Simulation summary

We ran DD-PBE0 on HSE06 geometries on a F–Ga defect pair (F_O–Ga_Zr) in monoclinic ZrO2 (P21/c) (charge -1, spin 1/2, on the O site with 3 Zr at a mean 2.09 Å, about C1 symmetry, nucleus: O with 2 Zr at 2.03 to 2.06 Å and 1 Ga at 2.07 Å, 2.07 Å from the atom with the most spin) (remark: this charge is never the stable one) and found that its isotropic ¹⁷O hyperfine coupling a is -37.6 MHz, its axial ¹⁷O hyperfine coupling b (A∥ = a + 2b) is -5.75 MHz, its quadrupole coupling eQVzz/h of ¹⁷O is -1.18 MHz and its net spin on the atom (in its Voronoi cell) is 0.043 electrons.
When F on O's site next to Lu on Hf's site in monoclinic HfO2 (P21/c) (charge +1, spin 1/2, on the O site with 3 Hf at a mean 2.08 Å, about C1 symmetry, nucleus: O with 3 Hf at 2.06 to 2.17 Å, 2.52 Å from the atom with the most spin) is calculated with PBEsol on HSE06 geometries, the isotropic ¹⁷O hyperfine coupling a is -16.5 MHz, the axial ¹⁷O hyperfine coupling b (A∥ = a + 2b) is -27.9 MHz, the quadrupole coupling eQVzz/h of ¹⁷O is -2.70 MHz and the net spin on the atom (in its Voronoi cell) is 0.182 electrons.
We ran HSE06 on a N–Si defect pair (N_O–Si_Al) in corundum (Al2O3) (charge -1, spin 1/2, about C1 symmetry, nucleus: O with 3 Al at 1.78 to 1.90 Å, 2.36 Å from the atom with the most spin) (remark: this charge is never the stable one) and found that its isotropic ¹⁷O hyperfine coupling a is -72.5 MHz, its axial ¹⁷O hyperfine coupling b (A∥ = a + 2b) is -9.56 MHz, its quadrupole coupling eQVzz/h of ¹⁷O is 2.45 MHz, its field-gradient asymmetry η is 0.58, its net spin on the atom (in its Voronoi cell) is 0.071 electrons and its net s spin on the atom (in its PAW sphere) is 0.008 electrons.
We ran HSE06 on a Cu-for-Hf substitution in zircon-type HfSiO4 (charge +1, spin 2, about C1 symmetry, nucleus: O with 1 Si at 1.67 Å and 1 Hf at 2.15 Å, 2.94 Å from the atom with the most spin) (remark: a lower, rearranged state exists) and found that its isotropic ¹⁷O hyperfine coupling a is -12.3 MHz, its axial ¹⁷O hyperfine coupling b (A∥ = a + 2b) is -29.2 MHz, its quadrupole coupling eQVzz/h of ¹⁷O is -12.5 MHz, its field-gradient asymmetry η is 0.65, its net spin on the atom (in its Voronoi cell) is 0.743 electrons and its net s spin on the atom (in its PAW sphere) is 0.011 electrons.
We ran r2SCAN on HSE06 geometries on a Hf–Hf defect pair (Hf_Si–Hf_Si) in low quartz (SiO2) (charge -1, spin 1/2, about C1 symmetry, nucleus: O with 2 Si at 1.61 to 1.62 Å, 3.57 Å from the atom with the most spin) (remark: in a test radical the isotropic part was over 25% off the all-electron value) and found that its isotropic ¹⁷O hyperfine coupling a is -18.7 MHz and its axial ¹⁷O hyperfine coupling b (A∥ = a + 2b) is -1.36 MHz.
When an Al–Li defect pair (Al_Ga–Li_Ga) in monoclinic Ga2O3 (charge 0, spin 1, on the Ga site with 4 O at a mean 1.84 Å and the Ga site with 6 O at a mean 2.00 Å, about C1 symmetry, nucleus: O with 3 Ga at 1.85 to 1.99 Å, 3.94 Å from the atom with the most spin) is calculated with DD-PBE0 on HSE06 geometries, the isotropic ¹⁷O hyperfine coupling a is -15.5 MHz, the axial ¹⁷O hyperfine coupling b (A∥ = a + 2b) is -10.6 MHz, the quadrupole coupling eQVzz/h of ¹⁷O is 3.70 MHz and the net spin on the atom (in its Voronoi cell) is 0.119 electrons.
We ran r2SCAN on HSE06 geometries on B on Mg's site next to Ti on Mg's site in MgO (Fm-3m) (charge +1, spin 1, about C1 symmetry, nucleus: O with 4 Mg at 2.01 to 2.08 Å and 1 Ti at 2.08 Å, 2.08 Å from the atom with the most spin) (remark: in a test radical the isotropic part was over 25% off the all-electron value) and found that its isotropic ¹⁷O hyperfine coupling a is 0.04 MHz and its axial ¹⁷O hyperfine coupling b (A∥ = a + 2b) is -1.74 MHz.
When a Cu–Sn defect pair (Cu_Zn–Sn_Zn) in O1 Zn1 (charge +2, spin 1/2, about C1 symmetry, nucleus: O with 1 Sn at 1.95 Å, 2 Zn at 2.04 Å and 1 Cu at 2.30 Å, 2.3 Å from the atom with the most spin) is calculated with DD-PBE0 on HSE06 geometries, the isotropic ¹⁷O hyperfine coupling a is 2.69 MHz, the axial ¹⁷O hyperfine coupling b (A∥ = a + 2b) is -0.62 MHz, the quadrupole coupling eQVzz/h of ¹⁷O is -4.58 MHz and the net spin on the atom (in its Voronoi cell) is -0.001 electrons.
When an Al–vacancy defect pair (Al_Ti–Vac_O) in tetragonal SrTiO3 (I4/mcm) (charge +2, spin 1/2, on the O site with 4 Sr and 2 Ti at a mean 2.49 Å, about C1 symmetry, nucleus: O with 1 Al at 1.85 Å, 1 Ti at 2.28 Å and 4 Sr at 2.70 to 2.93 Å, with the most spin, mean of 2 alike) is calculated with r2SCAN on HSE06 geometries (remark: some of the distortion may be the host's own; in a test radical the isotropic part was over 25% off the all-electron value), the isotropic ¹⁷O hyperfine coupling a is -68.8 MHz and the axial ¹⁷O hyperfine coupling b (A∥ = a + 2b) is -70.2 MHz.
We ran r2SCAN on HSE06 geometries on a F–Ta defect pair (F_O–Ta_Hf) in ordered Hf0.5Zr0.5O2 (Pc) (polar orthorhombic phase, Hf and Zr in alternate (001) planes, charge -1, spin 1/2, on the O site with 2 Hf and 2 Zr at a mean 2.19 Å, about C1 symmetry, nucleus: O with 2 Zr at 2.04 to 2.21 Å and 1 Hf at 2.11 Å, 3.56 Å from the atom with the most spin) (remark: this charge is never the stable one; in a test radical the isotropic part was over 25% off the all-electron value) and found that its isotropic ¹⁷O hyperfine coupling a is -11.0 MHz and its axial ¹⁷O hyperfine coupling b (A∥ = a + 2b) is -2.98 MHz.
When an As–As defect pair (As_Ge–As_Ge) in rutile GeO2 (P42/mnm) (charge +1, spin 1/2, about C2v symmetry, nucleus: O with 2 Ge at 1.87 to 1.88 Å and 1 As at 1.94 Å, 1.94 Å from the atom with the most spin, mean of 2 alike) is calculated with r2SCAN on HSE06 geometries (remark: this charge is never the stable one; in a test radical the isotropic part was over 25% off the all-electron value), the isotropic ¹⁷O hyperfine coupling a is -112 MHz and the axial ¹⁷O hyperfine coupling b (A∥ = a + 2b) is -10.5 MHz.
When a Hf–Zn defect pair (Hf_In–Zn_In) in bixbyite In2O3 (charge +1, spin 1/2, on the In site with 6 O at a mean 2.19 Å and the In site with 6 O at a mean 2.19 Å, about C1 symmetry, nucleus: O with 1 Zn at 2.08 Å and 3 In at 2.24 to 2.43 Å, with the most spin) is calculated with HSE06 (remark: a lower, rearranged state exists), the isotropic ¹⁷O hyperfine coupling a is -47.0 MHz, the axial ¹⁷O hyperfine coupling b (A∥ = a + 2b) is -81.1 MHz, the quadrupole coupling eQVzz/h of ¹⁷O is -9.44 MHz, the field-gradient asymmetry η is 0.12, the net spin on the atom (in its Voronoi cell) is 0.521 electrons and the net s spin on the atom (in its PAW sphere) is 0.010 electrons.
We ran r2SCAN on HSE06 geometries on a Hf–O defect pair (Hf_La–O_i) in hexagonal La2O3 (charge 0, spin 1/2, about Cs symmetry, nucleus: O with 1 Hf at 2.02 Å, 1 O at 2.13 Å and 2 La at 2.47 Å, part of the defect, 2.13 Å from the atom with the most spin) (remark: this charge is never the stable one; in a test radical the isotropic part was over 25% off the all-electron value) and found that its isotropic ¹⁷O hyperfine coupling a is -97.4 MHz and its axial ¹⁷O hyperfine coupling b (A∥ = a + 2b) is -71.7 MHz.
When an Al–vacancy defect pair (Al_Si–Vac_O) in zircon (ZrSiO4) (charge +2, spin 1/2, about C1 symmetry, nucleus: O with 2 Zr at 2.18 to 2.24 Å and 1 O at 2.45 Å, with the most spin) is calculated with DD-PBE0 on HSE06 geometries, the isotropic ¹⁷O hyperfine coupling a is -41.7 MHz, the axial ¹⁷O hyperfine coupling b (A∥ = a + 2b) is -133 MHz, the quadrupole coupling eQVzz/h of ¹⁷O is -16.1 MHz and the net spin on the atom (in its Voronoi cell) is 0.936 electrons.
We ran r2SCAN on HSE06 geometries on a N–Sb defect pair (N_O–Sb_Sn) in tetragonal rutile SnO2 (charge +1, spin 1/2, about Cs symmetry, nucleus: O with 1 Sb at 2.01 Å and 2 Sn at 2.09 to 2.13 Å, 2.62 Å from the atom with the most spin) (remark: in a test radical the isotropic part was over 25% off the all-electron value) and found that its isotropic ¹⁷O hyperfine coupling a is 5.35 MHz and its axial ¹⁷O hyperfine coupling b (A∥ = a + 2b) is -1.73 MHz.
When interstitial O next to interstitial O in cubic Y2O3 (Ia-3) (charge +1, spin 1/2, about C1 symmetry, nucleus: O with 1 O at 1.46 Å and 3 Y at 2.23 to 2.43 Å, part of the defect, 2.72 Å from the atom with the most spin) is calculated with r2SCAN on HSE06 geometries (remark: in a test radical the isotropic part was over 25% off the all-electron value), the isotropic ¹⁷O hyperfine coupling a is 1.36 MHz and the axial ¹⁷O hyperfine coupling b (A∥ = a + 2b) is -1.37 MHz.